Calculated properties

We ran PBE on Ti3TaSi4 (Pmmm) and found that its electronic density of states near the Fermi level (within about 0.2 eV) is 0.575 states/eV per atom.
We ran LDA on Sn6SiC5 (Cm) (remark: doubtful: it includes the strain energy of another functional's geometry) and found that its formation energy per atom is 0.92 eV/atom.
We ran PBE on ScTaO4 (P21) (+0.5% uniaxial strain along [100]) (remark: doubtful) and found that its harmonic mean of the directional hole effective masses is 3.073 m_e.
We ran PBE on BiNbK2O6 (Fm-3m) and found that its mean atomic volume is 14.3 Å^3/atom.